DFT results

C dangling bond (backed by three Si, a C adatom on the hollow site) near the interface of SiO2 on the polar faces of 4H-SiC (model 4), 0.4 Å into the amorphous SiO2 from interface 1, the Si face, (0001), of 4H-SiC against SiO2
functional: DFT-HSE06
remark: one site in one model; this method missed its lab check
vertical charge transition level (charge 0 to -1) above the valence-band maximum of 4H-SiC: 2.70 eV
E(q = -1, geometry of q = 0) − E(q = -1, relaxed geometry): 0.60 eV
vertical charge transition level (charge -1 to 0) above the valence-band maximum of 4H-SiC: 1.48 eV
E(q = 0, geometry of q = -1) − E(q = 0, relaxed geometry): 0.62 eV
offset ΔQ of the potential energy minima in the configuration coordinate diagram, 0/-1: 1.1 amu^½ Å